NaCl-type gallium phosphide, (001)-oriented surface, 5.1 Å film
functional: r²SCAN
average DOS within approximately ±0.2 eV of the Fermi level: 0.555 states/eV per atom

YB2C (space group Pbam), (010) surface, 6.8 Å film
functional: optB86b-vdW
average DOS within approximately ±0.2 eV of the Fermi level: 0.352 states/eV per atom

TaNbSn (space group #107), (110)-oriented surface, 12.4 Å film
functional: HSE
average DOS within approximately ±0.2 eV of the Fermi level: 0.563 states/eV per atom

Ta₂Mo₃S₁₀ (space group #8), atomically thin sheet, 1 layer
functional: HISS
average DOS within approximately ±0.2 eV of the Fermi level: 0.208 states/eV per atom

Hf₂C (space group #166), (101̄1)-oriented surface, 11.1 Å film
functional: r²SCAN
average DOS within approximately ±0.2 eV of the Fermi level: 0.588 states/eV per atom

Ta₂Pd (space group #69), (010)-oriented surface, 12.8 Å film
functional: r2SCAN+SOC
average DOS within approximately ±0.2 eV of the Fermi level: 0.822 states/eV per atom

HfAgCuIn (space group F-43m)
functional: MS1
average DOS within approximately ±0.2 eV of the Fermi level: 0.332 states/eV per atom
average Fermi velocity: 7.367 10⁵ m/s

Pd₂Ge (space group #139), (101)-oriented surface, 13.3 Å film
functional: r2SCAN+rVV10
average DOS within approximately ±0.2 eV of the Fermi level: 0.279 states/eV per atom

CaPtAuAl2 (space group P4/nmm), (100) surface, 4.3 Å film
functional: GGA-PBEsol
remark: doubtful
average DOS within approximately ±0.2 eV of the Fermi level: 0.488 states/eV per atom

ZrTiAg (space group #107), (110)-oriented surface, 8.7 Å film
functional: DFT-LDA
average DOS within approximately ±0.2 eV of the Fermi level: 1.390 states/eV per atom

Mo4Cr3 (space group I4/mmm)
functional: HSE
average DOS within approximately ±0.2 eV of the Fermi level: 0.479 states/eV per atom

MnFeAl (space group #129), (100)-oriented surface, 5.6 Å film
functional: GGA-PBEsol
average DOS within approximately ±0.2 eV of the Fermi level: 0.941 states/eV per atom
electron spin polarization in an energy window around E_F: -7.16 %
highest spin moment of any atom: 3.178 μB

Nb₈Co (space group #139), (100)-oriented surface, 9.6 Å film
functional: r²SCAN
average DOS within approximately ±0.2 eV of the Fermi level: 0.989 states/eV per atom
electron spin polarization in an energy window around E_F: 3.37 %
highest spin moment of any atom: 1.664 μB

NiAl2 (space group I4/mmm), (100) surface, 4.0 Å film
functional: GGA-PBEsol
average DOS within approximately ±0.2 eV of the Fermi level: 0.640 states/eV per atom

Pd₃Ni₂ (space group #15), (010)-oriented surface, 13.1 Å film
functional: GGA-PBEsol
average DOS within approximately ±0.2 eV of the Fermi level: 1.616 states/eV per atom
electron spin polarization in an energy window around E_F: -73.42 %
highest spin moment of any atom: 0.958 μB

BaCuSi (space group #187), (112̄0)-oriented surface, 12.3 Å film
functional: TM
average DOS within approximately ±0.2 eV of the Fermi level: 0.839 states/eV per atom